Ca2RhIn3 in P6_3/mmc by r²SCAN → mean Bader charge (Ca) 1.33 e, mean Bader charge (Rh) -1.23 e, mean Bader charge (In) -0.48 e
LaIr2As2 in P4/nmm by r²SCAN → mean Bader charge (La) 1.61 e, mean Bader charge (Ir) -0.72 e, mean Bader charge (As) -0.08 e
HfTi2V in P4/mmm by r²SCAN → mean Bader charge (Hf) -0.29 e, mean Bader charge (Ti) 0.53 e, mean Bader charge (V) -0.78 e
Ba2HTeF in I-4m2 by r2SCAN+rVV10 → mean Bader charge (Ba) 1.48 e, mean Bader charge (H) -0.71 e, mean Bader charge (Te) -1.39 e, mean Bader charge (F) -0.86 e
Li3ErAs2 in P-3m1 by r²SCAN → mean Bader charge (Li) 0.85 e, mean Bader charge (Er) 1.76 e, mean Bader charge (As) -2.16 e
VCuAu in P4/nmm by r²SCAN → mean Bader charge (V) 0.49 e, mean Bader charge (Cu) 0.13 e, mean Bader charge (Au) -0.62 e
Pd7Te4 in P2_12_12 by r²SCAN → mean Bader charge (Pd) -0.12 e, mean Bader charge (Te) 0.21 e
C18H14N4O2S in P-1 by r2SCAN+rVV10 → mean Bader charge (C) 0.18 e, mean Bader charge (H) 0.07 e, mean Bader charge (O) -0.51 e, mean Bader charge (N) -0.88 e, mean Bader charge (S) 0.27 e